First-principles data

harmonic transition-state theory on r2SCAN+rVV10//rev-vdW-DF2 run on step in which adsorbed Ru(CH3)F4 and adsorbed H react to give adsorbed RuF4 and adsorbed CH4 on Al/Ru-terminated RuAl(110) (remark: the same calculation in rev-vdW-DF2 missed its lab check on barriers; the energy of spin polarization is rev-vdW-DF2's; the barrier may be far too high, as the top wasn't joined to the reactant; no saddle, as the path falls straight to the products; the slab's lower magnetic state isn't used) finished: log10 kb (s⁻¹ per site, unit coverages) at 300 °C = -1.0
harmonic transition-state theory on optB88-vdW//rev-vdW-DF2 run on the reaction Ru(PhEt)* → Ru(cyclo[C(CH2CH2)CHCHCHCHCH])* + H* on Ru(10-15) precovered with 13.3 O per nm², 1.35 nm² cell, PhEt: ethylbenzene (remark: the same calculation in rev-vdW-DF2 missed its lab check on clean surfaces' barriers; the layer rearranges into a higher form than its reference, and a lower one may exist; the surface itself rearranges; the search may have missed a lower arrangement of the layer) finished: log10 kb (s⁻¹ per site, unit coverages) at 300 °C = 3.0
harmonic transition-state theory on optB88-vdW//rev-vdW-DF2 run on Al(CH3)3Cl* dissociation to Al(CH3)2Cl* + CH3* on NiAl(100)-Al (remark: the same calculation in rev-vdW-DF2 missed its lab check on barriers) finished: log10 kb (s⁻¹ per site, unit coverages) at 300 °C = 2.1